With OFR2, we obtain for Ge2 Ni1 Y1 (space group No. 166) a density of electronic states g(E) within roughly 0.2 eV on either side of the Fermi level of 0.312 states/eV per atom and an average vF of 6.162 10⁵ m/s.
Calculations on Br2 Cl2 Cs2 Pb1 (space group No. 139) with DFT-r2SCAN yield an electron effective mass m* of 0.34 m_0.